Computed values

Q: What does HSE06 give for GaAlCl4 (gallium(I) tetrachloroaluminate) (I41/a)?
A: The calculated band gap is 5.26 eV.

Q: What does HSE06 give for SnHfTe4 (Pmn21)?
A: The calculated band gap is 0.81 eV.

Q: What does PBEsol give for LiCa2Pt2 (Immm)?
A: The calculated band gap is 0.00 eV.

Q: What does HSE06 give for ZnPO3I (P21)?
A: The calculated band gap is 4.49 eV.